Relaxed structures from a DFT study of the ligand transfer F* + CCl4 → Cl* + CFCl3, which hands Cl to a top Zr atom (originally bonded to 6 F) on β-ZrF4(100)

They can include metastable forms and reference structures, such as a clean host or a free molecule. Learned potentials proposed many of the starting structures, and made any amorphous part.

A slab (CCl4F128Zr32), relaxed in r2SCAN+rVV10 with the first 54 atoms held:
165
Lattice="12.5928 0 0 3.1541 12.1914 0 0 0 30" pbc="T T F"
F 8.293 0.229 6.013
F 3.203 1.425 6
F 3.574 6.325 6.014
F 11.076 7.521 6
F 10.513 4.226 6.604
F 6.764 6.041 6.618
F 5.794 10.322 6.604
F 14.638 12.137 6.617
F 1.495 4.386 6.896
F 9.369 10.482 6.896
F 5.878 0.895 7.079
F 13.751 6.991 7.079
F 4.005 3.724 7.285
F 11.879 9.819 7.285
Zr 4.113 1.719 7.613
Zr 2.83 5.574 7.57
Zr 11.987 7.815 7.613
Zr 10.704 11.67 7.57
F 10.845 2.102 8.087
F 6.126 8.197 8.088
F 8.74 5.354 8.188
F 4.021 11.45 8.188
F 11.486 5.972 8.32
F 6.767 12.068 8.32
F 4.787 5.819 8.4
F 12.66 11.915 8.4
Zr 11.532 0.152 8.48
Zr 10.416 4.125 8.471
Zr 6.812 6.248 8.48
Zr 5.697 10.221 8.471
F 7.436 0.999 9.049
F 2.662 2.151 9
F 2.717 7.094 9.049
F 10.536 8.247 9.001
F 0.376 1.393 9.327
F 5.309 2.244 9.284
F 8.855 3.015 9.265
F 12.305 3.808 9.312
F 6.688 4.335 9.289
F 8.249 7.488 9.327
F 13.182 8.34 9.285
F 4.135 9.111 9.265
F 7.586 9.904 9.312
F 14.561 10.431 9.289
F 2.225 4.56 9.396
F 10.1 10.656 9.396
F 10.72 0.757 10.428
Zr 7.088 2.545 10.386
Zr 1.327 2.974 10.4
F 10.132 5.055 10.414
F 6.001 6.853 10.428
Zr 2.369 8.641 10.386
Zr 9.201 9.069 10.4
F 5.413 11.15 10.414
F 6.205 0.954 11.437
F 1.833 1.192 11.448
F 14.082 7.048 11.438
F 9.705 7.288 11.447
F 8.639 1.644 11.492
F 3.09 3.341 11.498
F 8.029 4.056 11.46
F 13.39 4.642 11.54
F 3.921 7.741 11.491
F 10.962 9.435 11.501
F 3.311 10.151 11.459
F 8.67 10.74 11.537
F 12.282 2.46 11.565
F 5.624 3.474 11.558
F 7.561 8.556 11.565
F 13.498 9.573 11.556
Zr 9.382 5.391 12.343
Zr 4.663 11.485 12.344
F 12.213 0.098 12.363
Zr 10.608 1.465 12.367
F 10.291 3.488 12.388
F 7.493 6.194 12.366
Zr 5.888 7.56 12.368
F 5.572 9.583 12.39
F 5.089 5.686 12.746
F 12.963 11.783 12.747
F 11.387 5.682 12.774
F 6.669 11.778 12.777
F 2.688 5.176 13.131
F 12.479 7.884 13.149
F 10.561 11.27 13.13
F 4.605 1.788 13.162
Zr 4.301 3.818 13.176
Zr 13.401 5.988 13.155
Zr 12.177 9.914 13.177
Zr 8.683 12.083 13.154
F 6.914 1.267 13.949
F 1.506 0.656 13.965
F 9.305 1.792 13.984
F 13.083 4.042 14.037
F 8.615 4.34 14.019
F 9.384 6.76 13.963
F 2.19 7.359 13.958
F 4.583 7.884 13.983
F 8.366 10.129 14.027
F 3.895 10.429 14.02
F 11.807 1.856 14.083
F 2.665 2.845 14.054
F 6.22 3.658 14.071
F 7.086 7.952 14.085
F 10.552 8.94 14.07
F 14.092 9.749 14.074
F 4.885 0.173 15.096
Zr 0.975 2.307 15.137
Zr 7.817 2.724 15.118
F 4.163 4.626 15.106
F 12.74 6.283 15.092
Zr 8.849 8.407 15.137
Zr 3.099 8.817 15.122
F 12.04 10.732 15.104
F 9.578 3.202 16.12
F 4.865 9.284 16.121
F 0.237 0.661 16.245
F 8.216 0.954 16.204
F 2.616 1.468 16.218
F 6.05 2.197 16.19
F 8.11 6.753 16.233
F 3.502 7.042 16.207
F 10.474 7.576 16.243
F 13.927 8.296 16.199
F 1.874 3.893 16.263
F 9.74 10.013 16.255
F 12.155 3.036 16.467
F 7.353 4.223 16.514
F 7.44 9.12 16.478
F 15.235 10.323 16.512
Zr 4.491 1.114 17.046
Zr 12.364 7.218 17.044
Zr 11.214 11.241 17.045
Zr 3.337 5.134 17.052
F 11.441 5.364 17.125
F 6.738 11.441 17.114
F 5.393 5.715 17.198
F 13.277 11.827 17.17
F 4.115 3.209 17.334
F 11.98 9.31 17.326
F 14.077 6.057 17.43
F 9.361 12.167 17.46
Zr 10.718 3.524 17.946
Zr 7.303 5.731 17.904
Zr 5.99 9.62 17.945
Zr 15.171 11.823 17.913
F 9.214 5.119 18.237
F 4.503 11.228 18.205
F 11.683 1.547 18.441
F 6.948 7.64 18.449
F 9.241 2.514 18.608
F 4.508 8.622 18.618
F 4.187 1.12 18.894
F 3.462 5.211 18.919
F 12.159 7.228 18.907
F 11.36 11.315 18.909
F 11.628 4.054 19.506
F 6.783 4.881 19.498
F 6.891 10.139 19.519
Cl 14.521 10.777 19.881
Cl 6.876 2.067 20.804
Cl 8.959 11.579 21.145
F 8.206 0.064 21.61
C 6.974 0.567 21.743
Cl 6.694 0.903 23.459

A slab (CCl4F128Zr32), relaxed in r2SCAN+rVV10 with the first 54 atoms held:
165
Lattice="12.5928 0 0 3.1541 12.1914 0 0 0 30" pbc="T T F"
F 8.293 0.229 6.013
F 3.203 1.425 6
F 3.574 6.325 6.014
F 11.076 7.521 6
F 10.513 4.226 6.604
F 6.764 6.041 6.618
F 5.794 10.322 6.604
F 14.638 12.137 6.617
F 1.495 4.386 6.896
F 9.369 10.482 6.896
F 5.878 0.895 7.079
F 13.751 6.991 7.079
F 4.005 3.724 7.285
F 11.879 9.819 7.285
Zr 4.113 1.719 7.613
Zr 2.83 5.574 7.57
Zr 11.987 7.815 7.613
Zr 10.704 11.67 7.57
F 10.845 2.102 8.087
F 6.126 8.197 8.088
F 8.74 5.354 8.188
F 4.021 11.45 8.188
F 11.486 5.972 8.32
F 6.767 12.068 8.32
F 4.787 5.819 8.4
F 12.66 11.915 8.4
Zr 11.532 0.152 8.48
Zr 10.416 4.125 8.471
Zr 6.812 6.248 8.48
Zr 5.697 10.221 8.471
F 7.436 0.999 9.049
F 2.662 2.151 9
F 2.717 7.094 9.049
F 10.536 8.247 9.001
F 0.376 1.393 9.327
F 5.309 2.244 9.284
F 8.855 3.015 9.265
F 12.305 3.808 9.312
F 6.688 4.335 9.289
F 8.249 7.488 9.327
F 13.182 8.34 9.285
F 4.135 9.111 9.265
F 7.586 9.904 9.312
F 14.561 10.431 9.289
F 2.225 4.56 9.396
F 10.1 10.656 9.396
F 10.72 0.757 10.428
Zr 7.088 2.545 10.386
Zr 1.327 2.974 10.4
F 10.132 5.055 10.414
F 6.001 6.853 10.428
Zr 2.369 8.641 10.386
Zr 9.201 9.069 10.4
F 5.413 11.15 10.414
F 6.208 0.953 11.437
F 1.831 1.193 11.449
F 14.081 7.049 11.439
F 9.704 7.288 11.447
F 8.64 1.644 11.491
F 3.089 3.341 11.501
F 8.03 4.054 11.461
F 13.391 4.644 11.539
F 3.921 7.741 11.491
F 10.964 9.435 11.498
F 3.31 10.152 11.458
F 8.67 10.739 11.537
F 12.28 2.461 11.565
F 5.624 3.476 11.557
F 7.561 8.556 11.564
F 13.498 9.572 11.557
Zr 9.381 5.39 12.344
Zr 4.662 11.486 12.344
F 12.213 0.099 12.363
Zr 10.607 1.465 12.367
F 10.291 3.488 12.39
F 7.493 6.192 12.364
Zr 5.888 7.56 12.367
F 5.571 9.584 12.39
F 5.088 5.687 12.747
F 12.964 11.783 12.748
F 11.388 5.683 12.774
F 6.668 11.781 12.772
F 2.687 5.173 13.135
F 10.562 11.271 13.127
F 4.607 1.789 13.154
Zr 4.302 3.818 13.178
Zr 13.402 5.988 13.156
F 12.48 7.884 13.157
Zr 12.176 9.914 13.175
Zr 8.683 12.084 13.153
F 1.506 0.658 13.968
F 6.911 1.263 13.957
F 9.302 1.792 13.984
F 13.083 4.035 14.03
F 8.616 4.338 14.024
F 9.384 6.756 13.962
F 2.192 7.359 13.957
F 4.584 7.886 13.982
F 8.366 10.136 14.029
F 3.891 10.432 14.017
F 11.803 1.854 14.085
F 2.672 2.841 14.066
F 6.221 3.657 14.071
F 7.087 7.952 14.081
F 10.546 8.94 14.06
F 14.092 9.75 14.073
F 4.867 0.183 15.088
Zr 0.972 2.31 15.138
Zr 7.817 2.724 15.122
F 4.168 4.628 15.109
F 12.747 6.274 15.095
Zr 8.849 8.406 15.133
Zr 3.1 8.818 15.121
F 12.038 10.728 15.104
F 9.578 3.193 16.129
F 4.863 9.299 16.112
F 0.225 0.656 16.244
F 8.218 0.953 16.209
F 2.596 1.477 16.239
F 6.045 2.199 16.191
F 8.114 6.758 16.233
F 3.505 7.046 16.208
F 10.484 7.571 16.231
F 13.924 8.294 16.194
F 1.869 3.908 16.254
F 9.746 9.998 16.255
F 12.156 3.035 16.474
F 7.355 4.222 16.522
F 7.436 9.135 16.46
F 15.229 10.319 16.518
Zr 4.486 1.116 17.039
Zr 12.366 7.215 17.044
Zr 11.21 11.235 17.046
Zr 3.337 5.137 17.051
F 11.445 5.36 17.131
F 6.714 11.456 17.105
F 5.393 5.71 17.207
F 13.27 11.819 17.185
F 4.103 3.205 17.334
F 11.982 9.308 17.332
F 14.081 6.063 17.436
F 9.355 12.154 17.424
Zr 7.304 5.737 17.91
Zr 5.996 9.62 17.94
Zr 15.17 11.822 17.912
Zr 10.714 3.524 17.953
F 9.217 5.121 18.236
F 4.494 11.222 18.222
F 11.675 1.544 18.44
F 6.961 7.655 18.425
F 9.236 2.524 18.633
F 4.516 8.606 18.594
F 4.278 1.114 18.902
F 3.456 5.202 18.919
F 12.157 7.228 18.907
F 11.323 11.311 18.914
F 11.632 4.048 19.51
F 6.794 4.94 19.529
F 6.932 10.169 19.479
Cl 14.507 10.797 19.894
F 6.331 7.79 21.181
Cl 4.552 9.483 21.803
C 5.957 8.507 22.256
Cl 7.305 9.536 22.737
Cl 5.535 7.381 23.548
